LiSr8 [I4/mmm] / r²SCAN / shear modulus μ: 6 GPa / Young's modulus E: 16 GPa
Os2K3RbO6 [P-3, No. 147] / r²SCAN / shear modulus μ: 6 GPa / Young's modulus E: 18 GPa